r²SCAN's bands fitted to HSE06's (with spin-orbit coupling) gives SnGeTe2 (R3m, #160) (temperature: 600, bands: hse06, carriers: electrons, doping: 19) a HSE06+SOC band gap of the bands used of 0.40 eV.

r²SCAN's bands fitted to HSE06's (with spin-orbit coupling) gives Mo3HgS6 (P6_322, #182) (temperature: 900, bands: hse06, carriers: holes, doping: 19) a HSE06+SOC band gap of the bands used of 1.26 eV.

r²SCAN's bands fitted to HSE06's (with spin-orbit coupling) gives Ag2ZnGeTe4 (I-4) (temperature: 900, bands: hse06, carriers: holes, doping: 19) a HSE06+SOC band gap of the bands used of 0.72 eV.

r²SCAN's bands fitted to HSE06's (with spin-orbit coupling) predicts that Ca6CBi2 (Fm-3m) (temperature: 900, bands: hse06, carriers: electrons, doping: 19) has a HSE06+SOC band gap of the bands used of 0.76 eV.

r²SCAN's bands fitted to HSE06's (with spin-orbit coupling) gives CdTe2 (Pbca, #61) (temperature: 600, bands: hse06, carriers: electrons, doping: 19) a HSE06+SOC band gap of the bands used of 0.94 eV.

r²SCAN's bands fitted to HSE06's (with spin-orbit coupling) gives GaMgAgSe3 (Cm, #8) a HSE06+SOC band gap of the bands used of 1.30 eV.

r²SCAN's bands fitted to HSE06's (with spin-orbit coupling) gives NaBiTe2 (Fd-3m) (temperature: 600, bands: hse06, carriers: holes, doping: 19) a HSE06+SOC band gap of the bands used of 0.94 eV.

r²SCAN's bands fitted to HSE06's (with spin-orbit coupling) gives BiTlTe2 (R3m, #160) (temperature: 300, bands: hse06, carriers: electrons, doping: 19) a HSE06+SOC band gap of the bands used of 0.26 eV.

r²SCAN's bands fitted to HSE06's (with spin-orbit coupling) predicts that Bi2Se2S (Pnma, #62) has a HSE06+SOC band gap of the bands used of 0.90 eV.

r²SCAN's bands fitted to HSE06's (with spin-orbit coupling) predicts that MgTe2 (Pbca, #61) (temperature: 600, bands: hse06, carriers: holes, doping: 19) has a HSE06+SOC band gap of the bands used of 1.61 eV.

r²SCAN's bands fitted to HSE06's (with spin-orbit coupling) predicts that BiGeTe3 (R-3, #148) (temperature: 900, bands: hse06, carriers: holes, doping: 19) has a HSE06+SOC band gap of the bands used of 0.16 eV.

r²SCAN's bands fitted to HSE06's (with spin-orbit coupling) predicts that In3TlS3 (Pnnm, #58) (temperature: 300, bands: hse06, carriers: electrons, doping: 19) has a HSE06+SOC band gap of the bands used of 1.39 eV.

r²SCAN's bands fitted to HSE06's (with spin-orbit coupling) gives LiCu2TaTe4 (P-42m) (temperature: 600, bands: hse06, carriers: holes, doping: 19) a HSE06+SOC band gap of the bands used of 1.57 eV.

r²SCAN's bands fitted to HSE06's (with spin-orbit coupling) gives MoW3Te2Se6 (R3m, #160) (temperature: 600, bands: hse06, carriers: electrons, doping: 19) a HSE06+SOC band gap of the bands used of 1.34 eV.

r²SCAN's bands fitted to HSE06's (with spin-orbit coupling) predicts that CsCu3O2 (P-3m1) (temperature: 900, bands: hse06, carriers: electrons, doping: 19) has a HSE06+SOC band gap of the bands used of 2.84 eV.

r²SCAN's bands fitted to HSE06's (with spin-orbit coupling) predicts that AuK3O (Pm-3m, #221) (temperature: 900, bands: hse06, carriers: holes, doping: 19) has a HSE06+SOC band gap of the bands used of 1.41 eV.

r²SCAN's bands fitted to HSE06's (with spin-orbit coupling) predicts that Rh7As5Se11 (R3) (temperature: 600, bands: hse06, carriers: electrons, doping: 19) has a HSE06+SOC band gap of the bands used of 1.25 eV.

r²SCAN's bands fitted to HSE06's (with spin-orbit coupling) gives AlHg2AgTe4 (I-42m, #121) (temperature: 600, bands: hse06, carriers: holes, doping: 19) a HSE06+SOC band gap of the bands used of 0.73 eV.

r²SCAN's bands fitted to HSE06's (with spin-orbit coupling) gives AlGaAuAgTe4 (I-4, #82) (temperature: 600, bands: hse06, carriers: holes, doping: 19) a HSE06+SOC band gap of the bands used of 1.03 eV.

r²SCAN's bands fitted to HSE06's (with spin-orbit coupling) gives HfCuTlTe3 (P2_1/m, #11) (temperature: 600, bands: hse06, carriers: electrons, doping: 19) a HSE06+SOC band gap of the bands used of 0.50 eV.

r²SCAN's bands fitted to HSE06's (with spin-orbit coupling) gives Ga2Te5 (C2/m, #12) (temperature: 600, bands: hse06, carriers: holes, doping: 19) a HSE06+SOC band gap of the bands used of 0.79 eV.

r²SCAN's bands fitted to HSE06's (with spin-orbit coupling) gives ZnCdAsP (P2_12_12_1, #19) (temperature: 600, bands: hse06, carriers: holes, doping: 19) a HSE06+SOC band gap of the bands used of 0.90 eV.

r²SCAN's bands fitted to HSE06's (with spin-orbit coupling) predicts that Au6Th3Ba3Sb8 (R3, #146) (temperature: 300, bands: hse06, carriers: holes, doping: 19) has a HSE06+SOC band gap of the bands used of 0.87 eV.

r²SCAN's bands fitted to HSE06's (with spin-orbit coupling) gives AuAsTe (C2/c, #15) (temperature: 300, bands: hse06, carriers: holes, doping: 19) a HSE06+SOC band gap of the bands used of 0.58 eV.